transition-state theory on rev-vdW-DF2//r²SCAN+rVV10 gives the reaction O-H* + MoCl5 → O-MoCl4* + HCl at a full inhibitor layer of methanesulfonic acid (bound by MeSO3H + OH* → CH3SO3* + H2O; 3.4 per nm²), less one molecule per cell, on amorphous SiO2 with 4.1 OH per nm² (1.45 nm² cell, gas at 10 Pa) (remark: not checked against measurements; an unconfirmed saddle; one patch of a glass that a learned potential made; the separated products may be too high; the slab has a lower form; with estimated vibrations) a log10 of the net rate per site in s⁻¹, ignoring competing reactions (250 °C) of -10.4, a log10 of the net rate per site in s⁻¹, ignoring competing reactions (400 °C) of -8.4 and a log10 of the net rate per site in s⁻¹, ignoring competing reactions (550 °C) of -7.0.
transition-state theory on HSE06-D3(BJ)//r²SCAN+rVV10 predicts that the reaction [C2H5O]* + MoO2Cl2 → Cl* + [C2H5O]MoO2Cl at a full inhibitor layer of ethanol (bound by EtOH + OH* → C2H5O* + H2O; 5.4 per nm²) on OH-terminated amorphous Al2O3 (7.2 OH nm⁻²) (1.11 nm² cell, gas at 10 Pa) (remark: not checked against measurements; an unconfirmed saddle; one patch of a glass that a learned potential made; the separated products may be too high; the slab has a lower form; with estimated vibrations) has a log10 of the net rate per site in s⁻¹, ignoring competing reactions (250 °C) of 4.1, a log10 of the net rate per site in s⁻¹, ignoring competing reactions (400 °C) of 3.3 and a log10 of the net rate per site in s⁻¹, ignoring competing reactions (550 °C) of 2.5.
transition-state theory on rev-vdW-DF2//r²SCAN+rVV10 predicts that the reaction BuCCH → C6H9* + H* (by C-H scission; BuCCH = 1-hexyne) on clean (110) surface of tungsten (1.13 nm² cell, gas at 10 Pa) (remark: this method missed its lab check on sticking probabilities; assumes that the H is carried off) has a log10 of the net rate per site in s⁻¹, ignoring competing reactions (150 °C) of 1.6, a log10 of the net rate per site in s⁻¹, ignoring competing reactions (250 °C) of 3.8, a log10 of the net rate per site in s⁻¹, ignoring competing reactions (350 °C) of 4.3 and a log10 of the net rate per site in s⁻¹, ignoring competing reactions (450 °C) of 4.3.
transition-state theory on rev-vdW-DF2//r²SCAN+rVV10 gives the reaction Si(OH)(OtBu)3 → C12H27O4Si* + H* (by O-H scission; Si(OH)(OtBu)3 = tris(tert-butoxy)(hydroxy)silane) on clean (110) surface of molybdenum (1.12 nm² cell, gas at 10 Pa) (remark: this method missed its lab check on sticking probabilities; crowded by its periodic images; the adsorbed molecule has a nearly broken bond; with estimated vibrations) a log10 of the net rate per site in s⁻¹, ignoring competing reactions (150 °C) of 4.2, a log10 of the net rate per site in s⁻¹, ignoring competing reactions (250 °C) of 4.2, a log10 of the net rate per site in s⁻¹, ignoring competing reactions (350 °C) of 4.1 and a log10 of the net rate per site in s⁻¹, ignoring competing reactions (450 °C) of 4.1.